* PtPdTe4 (#14): rVV10 bulk modulus 78 GPa
* ScZrRuZn (#216): DFT (PBEsol) bulk modulus 137 GPa
* RbPN2 (#227): MACE-MPA-0 (machine-learned potential) bulk modulus 160 GPa
* ordered NaMg0.5Cd0.5As (#115): DFT (PBEsol) bulk modulus 36 GPa